First-principles data

Crystal, System, Functional, Remark, Transition level above valence band of amorphous In2O3 (+2/+1) [eV]
interstitial O near the interface of amorphous HfO2 on amorphous In2O3, "0.3 Å into the amorphous HfO2 from interface 2, bonded to 1 Hf + 2 O at charge +2, bonded to 3 Hf at charge -2", HISS, one site in one model; a metastable level in HSE06; the same calculation in HSE06 missed its lab check, 1.44